Calculations on the reaction O-H* + Hf(NO3)4 → O-Hf(NO3)3* + HNO3 on methylated amorphous SiO2 (a model of SiOCH), with 2.8 Si-CH3 and 1.4 OH per nm² (1.45 nm² cell, gas at 10 Pa) with transition-state theory on ωB97M-V//r2SCAN+rVV10 (remark: r2SCAN+rVV10 missed its lab check on sticking probabilities; one patch of a glass that a learned potential made; other bonds change too; the product isn't quite the equation's; the saddle covers only an earlier part of the step; the slab may have a lower form) yield a lg(r_net / s⁻¹) per site, competing pathways excluded, T = 150 °C of 3.8, a lg(r_net / s⁻¹) per site, competing pathways excluded, T = 250 °C of 2.8, a lg(r_net / s⁻¹) per site, competing pathways excluded, T = 350 °C of 1.9 and a lg(r_net / s⁻¹) per site, competing pathways excluded, T = 450 °C of 1.3. Calculations on the reaction [C4H9S]* + Ru(EtCp)2 → EtCp* + [C4H9S]Ru(EtCp) (Ru(EtCp)2 = bis(ethylcyclopentadienyl)ruthenium) at a full inhibitor layer of butanethiol (bound by BuSH + OH* → C4H9S* + H2O; 3.0 per nm²) on hydroxylated monoclinic ZrO2(-111) facet bearing 4.5 bridging OH groups per square nanometer (lateral cell area 1.33 nm², under 10 Pa of gas) with transition-state theory on rev-vdW-DF2//r2SCAN+rVV10 (remark: not checked against measurements; no saddle was found; the products lie above the transition state; with estimated vibrations) yield a lg(r_net / s⁻¹) per site, competing pathways excluded, T = 150 °C of -31.8, a lg(r_net / s⁻¹) per site, competing pathways excluded, T = 250 °C of -24.9 and a lg(r_net / s⁻¹) per site, competing pathways excluded, T = 350 °C of -20.2. With transition-state theory on optB88-vdW//r2SCAN+rVV10, we obtain for the reaction HfCp2Cl2 → Hf(C5H5)2Cl* + Cl* (opening one of the surface's Si-Si bonds; HfCp2Cl2 = dichlorobis(cyclopentadienyl)hafnium) on silicon (100) surface, 2×1 dimer reconstruction, with one hydrogen atom on each dimer atom (lateral cell area 1.18 nm², under 10 Pa of gas) (remark: r2SCAN+rVV10 missed its lab check on sticking probabilities; a lower path may exist; the product can fall back, so it assumes a further step that takes 1 s; the saddle may be that of another motion; with estimated vibrations) a lg(r_net / s⁻¹) per site, competing pathways excluded, T = 150 °C of -19.0, a lg(r_net / s⁻¹) per site, competing pathways excluded, T = 250 °C of -15.7, a lg(r_net / s⁻¹) per site, competing pathways excluded, T = 350 °C of -14.6 and a lg(r_net / s⁻¹) per site, competing pathways excluded, T = 450 °C of -14.6. Calculations on the reaction O-[C3H9Si]* + HfCp2Cl2 → O-Hf(C5H5)2Cl* + [C3H9Si]Cl (HfCp2Cl2 = dichlorobis(cyclopentadienyl)hafnium) at a full inhibitor layer of (dimethylamino)trimethylsilane (bound by SiMe3(NMe2) + H* → SiC3H9* + C2H7N; 2.5 per nm²) on a-HfO2 (6.7 OH/nm²) (lateral cell area 1.19 nm², under 10 Pa of gas) with transition-state theory on rev-vdW-DF2//r2SCAN+rVV10 (remark: not checked against measurements; a higher saddle may lie on the way; an unconfirmed saddle; one patch of a glass that a learned potential made; with estimated vibrations) yield a lg(r_net / s⁻¹) per site, competing pathways excluded, T = 150 °C of -34.4, a lg(r_net / s⁻¹) per site, competing pathways excluded, T = 250 °C of -27.9 and a lg(r_net / s⁻¹) per site, competing pathways excluded, T = 350 °C of -23.5. With transition-state theory on rev-vdW-DF2//r2SCAN+rVV10, we obtain for the reaction Mo(CO)6 → Mo(CO)5* + CO* at a full inhibitor layer of butylphosphonic acid (bound by BuPO3H2 → PC4H10O3* + ½ H2; 5.9 per nm²) on bare Mo(110) (1.54 nm² cell, gas at 10 Pa) (remark: not checked against measurements; a surface atom is drawn up, over an unknown barrier; from a constrained structure, not a true saddle; its electronic state is in doubt; the final products' energy is unknown; the inhibitors move aside, over an unknown barrier; with estimated vibrations) a lg(r_net / s⁻¹) per site, competing pathways excluded, T = 150 °C of -91.4, a lg(r_net / s⁻¹) per site, competing pathways excluded, T = 250 °C of -74.6 and a lg(r_net / s⁻¹) per site, competing pathways excluded, T = 350 °C of -63.2. With transition-state theory on optB88-vdW//r2SCAN+rVV10, we obtain for the reaction Mo(NMe2)4 → C8H23MoN4* + H* (by C-H scission; Mo(NMe2)4 = tetrakis(dimethylamido)molybdenum) on clean C54-TiSi2(001) (lateral cell area 1.57 nm², under 10 Pa of gas) (remark: r2SCAN+rVV10 missed its lab check on sticking probabilities; assumes that the H is carried off; other bonds change too; the slab has a lower form) a lg(r_net / s⁻¹) per site, competing pathways excluded, T = 150 °C of 4.1, a lg(r_net / s⁻¹) per site, competing pathways excluded, T = 250 °C of 4.1, a lg(r_net / s⁻¹) per site, competing pathways excluded, T = 350 °C of 4.1 and a lg(r_net / s⁻¹) per site, competing pathways excluded, T = 450 °C of 4.1. Calculations on the reaction O-H* + HfCp(NMe2)3 → O-Hf(NMe2)3* + CpH (HfCp(NMe2)3 = (cyclopentadienyl)tris(dimethylamido)hafnium) on a-Si2N2O with NH2, OH and NH surface densities of 1.7, 3.4 and 3.4 nm⁻² (lateral cell area 1.18 nm², under 10 Pa of gas) with transition-state theory on r2SCAN+rVV10 (remark: this method missed its lab check on sticking probabilities; its edge-sharing tetrahedra may be unusually reactive; one patch of a glass that a learned potential made; the slab has a lower form; with estimated vibrations) yield a lg(r_net / s⁻¹) per site, competing pathways excluded, T = 150 °C of -2.6, a lg(r_net / s⁻¹) per site, competing pathways excluded, T = 250 °C of -2.7, a lg(r_net / s⁻¹) per site, competing pathways excluded, T = 350 °C of -2.8 and a lg(r_net / s⁻¹) per site, competing pathways excluded, T = 450 °C of -2.8. With transition-state theory on rev-vdW-DF2//r2SCAN+rVV10, we obtain for the reaction [C7H5O]* + Ru(tmm)(CO)3 → [C7H5O]Ru(tmm)(CO)2* + CO (Ru(tmm)(CO)3 = tricarbonyl(trimethylenemethane)ruthenium) at a full inhibitor layer of benzaldehyde (bound by benzaldehyde → C7H5O* + ½ H2; 2.5 per nm²), less one molecule per cell, on bare Ru(0001) (1.57 nm² cell, gas at 10 Pa) (remark: not checked against measurements; with estimated vibrations) a lg(r_net / s⁻¹) per site, competing pathways excluded, T = 150 °C of -14.1, a lg(r_net / s⁻¹) per site, competing pathways excluded, T = 250 °C of -11.7 and a lg(r_net / s⁻¹) per site, competing pathways excluded, T = 350 °C of -10.0. With transition-state theory on r2SCAN+rVV10, we obtain for the reaction O-H* + MoCl5 → O-MoCl4* + HCl at a full inhibitor layer of benzenethiol (bound by PhSH + OH* → C6H5S* + H2O; 2.7 per nm²) on a-Al2O3 (7.2 OH/nm²) (lateral cell area 1.11 nm², under 10 Pa of gas) (remark: not checked against measurements; from a constrained structure, not a true saddle; one patch of a glass that a learned potential made; the separated products may be too high; the slab has a lower form; with estimated vibrations) a lg(r_net / s⁻¹) per site, competing pathways excluded, T = 250 °C of -2.3, a lg(r_net / s⁻¹) per site, competing pathways excluded, T = 400 °C of -2.1 and a lg(r_net / s⁻¹) per site, competing pathways excluded, T = 550 °C of -2.2. With transition-state theory on optB88-vdW//r2SCAN+rVV10, we obtain for the reaction [C4H10O3Si]H* + HfCp(NMe2)3 → [C4H10O3Si]Hf(C5H5)(NMe2)2* + HNMe2 (HfCp(NMe2)3 = (cyclopentadienyl)tris(dimethylamido)hafnium) at a full inhibitor layer of butyltrihydroxysilane (bound by Si(nBu)(OH)3 + NH2* → SiC4H11O3* + NH3; 3.4 per nm²), less one molecule per cell, on amorphous Si3N4 surface with 4.3 NH2 nm⁻² and 4.3 NH nm⁻² (lateral cell area 1.16 nm², under 10 Pa of gas) (remark: not checked against measurements; its edge-sharing tetrahedra may be unusually reactive; one patch of a glass that a learned potential made; the reference layer relaxed to a lower form; the slab has a lower form; with estimated vibrations) a lg(r_net / s⁻¹) per site, competing pathways excluded, T = 150 °C of 4.1, a lg(r_net / s⁻¹) per site, competing pathways excluded, T = 250 °C of 4.1 and a lg(r_net / s⁻¹) per site, competing pathways excluded, T = 350 °C of 4.0. With transition-state theory on r2SCAN+rVV10, we obtain for the reaction Mo(CO)6 → Mo(CO)5* + CO* at a full inhibitor layer of hexanethiol (bound by HexSH → C6H13S* + ½ H2; 6.1 per nm²) on bare W(110) (1.48 nm² cell, gas at 10 Pa) (remark: not checked against measurements; from a constrained structure, not a true saddle; other bonds change too; the final products' energy is unknown; the inhibitors move aside, over an unknown barrier; the top may be a constrained point on the way into the layer; with estimated vibrations) a lg(r_net / s⁻¹) per site, competing pathways excluded, T = 150 °C of -31.5, a lg(r_net / s⁻¹) per site, competing pathways excluded, T = 250 °C of -26.0 and a lg(r_net / s⁻¹) per site, competing pathways excluded, T = 350 °C of -22.2. Calculations on the reaction RuO4 → RuO3* + O* at a full inhibitor layer of pivalic acid (bound by tBuCOOH → C5H9O2* + ½ H2; 3.4 per nm²), less one molecule per cell, on clean (111) facet of Cu (lateral cell area 1.48 nm², under 10 Pa of gas) with transition-state theory on optB88-vdW//r2SCAN+rVV10 (remark: not checked against measurements; the inhibitors move aside, over an unknown barrier; the product can fall back, so it assumes a further step that takes 1 s; with estimated vibrations) yield a lg(r_net / s⁻¹) per site, competing pathways excluded, T = 150 °C of -8.6, a lg(r_net / s⁻¹) per site, competing pathways excluded, T = 250 °C of -6.9 and a lg(r_net / s⁻¹) per site, competing pathways excluded, T = 350 °C of -5.6. With transition-state theory on r2SCAN+rVV10, we obtain for the reaction MoO2Cl2 → MoO2Cl* + Cl* at a full inhibitor layer of aniline (bound by aniline → C6H6N* + ½ H2; 2.0 per nm²) on bare Co(0001) (1.47 nm² cell, gas at 10 Pa) (remark: not checked against measurements; a higher saddle may lie on the way; from a constrained structure, not a true saddle; the inhibitors move aside, over an unknown barrier; the product can fall back, so it assumes a further step that takes 1 s; with estimated vibrations) a lg(r_net / s⁻¹) per site, competing pathways excluded, T = 250 °C of 4.2, a lg(r_net / s⁻¹) per site, competing pathways excluded, T = 400 °C of 4.2 and a lg(r_net / s⁻¹) per site, competing pathways excluded, T = 550 °C of 3.5. Calculations on the reaction MoO2Cl2 → MoO2Cl* + Cl* at a full inhibitor layer of pyridine (bound by pyridine → C5H4N* + ½ H2; 4.5 per nm²), less one molecule per cell, on bare TiN(100) (1.78 nm² cell, gas at 10 Pa) with transition-state theory on r2SCAN+rVV10 (remark: not checked against measurements; from a constrained structure, not a true saddle; the adsorbed precursor is ionized, so this holds only at about one per cell; the product can fall back, so it assumes a further step that takes 1 s; with estimated vibrations) yield a lg(r_net / s⁻¹) per site, competing pathways excluded, T = 250 °C of 4.2, a lg(r_net / s⁻¹) per site, competing pathways excluded, T = 400 °C of 1.0 and a lg(r_net / s⁻¹) per site, competing pathways excluded, T = 550 °C of -1.8. With transition-state theory on rev-vdW-DF2//r2SCAN+rVV10, we obtain for the reaction Ru(tmm)(CO)3 → C7H5O3Ru* + H* (by C-H scission; Ru(tmm)(CO)3 = tricarbonyl(trimethylenemethane)ruthenium) at a full inhibitor layer of acetic acid (bound by AcOH + OH* → C2H3O2* + H2O; 5.7 per nm²) on OH-terminated wz-CoO(0001), 5.7 bridge-bonded OH per nm², a model for cobalt's native oxide (lateral cell area 1.40 nm², under 10 Pa of gas) (remark: not checked against measurements; from a constrained structure, not a true saddle; the final products' energy is unknown; this method nearly closes the oxide's gap; with estimated vibrations) a lg(r_net / s⁻¹) per site, competing pathways excluded, T = 150 °C of -36.9, a lg(r_net / s⁻¹) per site, competing pathways excluded, T = 250 °C of -30.0 and a lg(r_net / s⁻¹) per site, competing pathways excluded, T = 350 °C of -25.2.